Simulation summary

Formula & Space group & Case & Functional & Remark & Result \\
\hline
IrSi & Pnma & Ir-Si divacancy & RPBE + transition-state theory with r²SCAN vibrations & the same calculation in r2SCAN missed its lab check on diffusion in compounds; the perfect crystal would probably distort at 0 K; a lower path may exist; the crystal distorts easily, so it may depend on the cell & log10 of the defect diffusion coefficient along the c axis in cm²/s at 300 °C -17.0 \\
trinickel silicide & Pm$\bar{3}$m, No. 221 & Si vacancy & PBEsol + transition-state theory with r²SCAN vibrations & the same calculation in r2SCAN missed its lab check on diffusion in compounds; uses lower magnetic states in which it wasn't relaxed & log10 of the defect diffusion coefficient in cm²/s at 300 °C -20.2 \\
Al$_{2}$Sc & Fd$\bar{3}$m, No. 227 & scandium-on-aluminum-site plus aluminum monovacancy pair & RPBE + transition-state theory with r²SCAN vibrations & the same calculation in r2SCAN missed its lab check on diffusion in compounds & log10 of the defect diffusion coefficient in cm²/s at 300 °C -10.5 \\
Ni$_{5}$Al$_{3}$ & Cmmm, No. 65 & Al vacancy, with the a axis shorter than b & r²SCAN + transition-state theory with r²SCAN vibrations & this method missed its lab check on diffusion in compounds & log10 of the defect diffusion coefficient along the c axis in cm²/s at 300 °C -14.3 \\
Al3Ta & I4/mmm & Ta on Al's site paired with one Al vacancy, D022 structure & PBEsol + transition-state theory with r²SCAN vibrations & the same calculation in r2SCAN missed its lab check on diffusion in compounds & log10 of the defect diffusion coefficient along the c axis in cm²/s at 300 °C -17.3 \\
the Zr adatom on Al/Zr-terminated L12 Al3Zr(100) & - & ideal cut, lowest-energy termination & RPBE + transition-state theory with an assumed prefactor & the same calculation in r2SCAN missed its lab check on pure metals' adatoms; no saddle was resolved above the path's highest minimum; the saddle point is unconfirmed; uses lower magnetic states in which it wasn't relaxed & log10 of the defect diffusion coefficient in cm²/s at 300 °C -8.3; log10(δD_s / cm³ s⁻¹) at 100 °C, stoichiometric crystal -53.0; log10(δD_s / cm³ s⁻¹) at 300 °C, stoichiometric crystal -37.7; log10(δD_s / cm³ s⁻¹) at 400 °C, stoichiometric crystal -33.5 \\
Al$_{3}$Y & P6$_{3}$/mmc, No. 194 & Al vacancy & RPBE + transition-state theory with r²SCAN vibrations & the same calculation in r2SCAN missed its lab check on diffusion in compounds & log10 of the defect diffusion coefficient along the c axis in cm²/s at 300 °C -8.7 \\
hafnium monosilicide & Pnma, No. 62 & silicon-on-hafnium-site plus hafnium monovacancy pair & RPBE + transition-state theory with r²SCAN vibrations & the same calculation in r2SCAN missed its lab check on diffusion in compounds; a lower path may exist & base-10 logarithm of the b-axis defect diffusivity in cm²/s at 300 °C -25.2 \\